At the ωB97M-V//ωB97X-D3(BJ) level, gaseous Co(CO)(NO) (name: carbonyl(nitrosyl)cobalt) (remark: spin-contaminated) shows a Co 4s share of the orbital emptied by vertical ionization of 4 %.